{"formula": "ML arsenene supported on tantalum carbide (100)", "xc": "r²SCAN+rVV10 with HSE06 band edges", "remark": "this method failed a lab check: a barrier's change between two contacts, against spectra", "Schottky barrier to the conduction band [eV]": 0.286, "Schottky barrier to the valence band [eV]": 1.82}
{"formula": "hexagonal magnesium (101̄1) on top of orthorhombic dicalcium silicide (001)", "xc": "r²SCAN+rVV10", "remark": "this method failed a lab check: work of separation", "work per unit area to separate the interface into two free surfaces [J/m²]": 1.08}
{"formula": "trigonal hafnium ditelluride (0001) on top of tetragonal zinc diphosphide (001)", "xc": "r²SCAN+rVV10", "remark": "this method failed a lab check: work of separation", "work per unit area to separate the interface into two free surfaces [J/m²]": 0.320}
{"formula": "monoclinic Nb₁₀C₇", "sg": "C2/m", "xc": "DFT (r2SCAN)", "atomic volume [Å3/atom]": 13}
{"formula": "zinc-blende boron nitride (100)/orthorhombic Sr₃Sn₂O₇ (100) heterointerface", "xc": "r²SCAN+rVV10 with HSE06 band edges", "valence-band offset (BN minus Sr₃Sn₂O₇) [eV]": 2.21, "conduction-band offset (BN minus Sr₃Sn₂O₇) [eV]": 3.87}
{"formula": "cubic MgSe₂ (100)/orthorhombic germanium selenide (100) heterointerface", "xc": "r²SCAN+rVV10 with HSE06 band edges", "valence-band offset (MgSe₂ minus GeSe) [eV]": -0.948, "conduction-band offset (MgSe₂ minus GeSe) [eV]": 0.386}
{"formula": "orthorhombic Ti₃B₄ (001) on top of cubic praseodymium hexaboride (111)", "xc": "r²SCAN+rVV10", "work per unit area to separate the interface into two free surfaces [J/m²]": 2.53, "minimum atom–atom distance between film and substrate [Å]": 1.90, "work function of Ti₃B₄ minus that of PrB₆ [eV]": -0.301}
{"formula": "P-6m2 WC(11-20) on Fm-3m Ni(111)", "xc": "r²SCAN+rVV10", "work per unit area to separate the interface into two free surfaces [J/m²]": 4.63, "minimum atom–atom distance between film and substrate [Å]": 1.89, "work function of WC minus that of Ni [eV]": -0.256}
{"formula": "triclinic Cu₁₃Ag₇", "sg": "P1", "xc": "DFT (r2SCAN)", "work of adhesion to the (001) face of MgO calculated with the r²SCAN meta-GGA [J/m²]": 0.46, "W_ad/W_coh on MgO(001) (r2SCAN)": 0.18}
{"formula": "Imm2 Cu2SnTe3(101) on Fm-3m CeO2(111)", "xc": "r²SCAN+rVV10", "remark": "this method failed a lab check: work of separation", "work per unit area to separate the interface into two free surfaces [J/m²]": 0.671}
{"formula": "rhombohedral RbErO₂ (0001)/tetragonal silver aluminum selenide (103) heterointerface, fit 3", "xc": "r²SCAN+rVV10 with HSE06 band edges", "remark": "4f levels left out", "valence-band offset (RbErO₂ minus AgAlSe₂) [eV]": 1.34, "conduction-band offset (RbErO₂ minus AgAlSe₂) [eV]": 4.11}
{"formula": "cubic titanium nitride (100)/cubic rubidium auride (100), fit 3", "xc": "r²SCAN+rVV10 with HSE06 band edges", "remark": "this method failed a lab check: a barrier's change between two metals on one substrate", "Schottky barrier to the conduction band [eV]": -0.236, "Schottky barrier to the valence band [eV]": 0.417}